Q: What does BEEF-vdW give for Co3Ru [P-6m2]?
A: The net magnetization is 1.10 μ_B/atom.

Task: estimate the DFT (r2SCAN) result for Pb3NiO4 [R-3c].
Answer: net magnetization 0.25 μ_B/atom

Q: What does DFT (r2SCAN) give for Co4CO [Fdd2] (on the lattice of Co4CN)?
A: The net magnetization is 0.91 μ_B/atom.

Q: What does BEEF-vdW give for Ba6FeCoC8 [P-1]?
A: The net magnetization is 0.06 μ_B/atom.